Simulation summary

In5GaP4Sb2 (Pmm2) (+0.8% biaxial strain in the (010) plane) was studied in M06-HF, where its computed E_g (direct) equals 4.948 eV.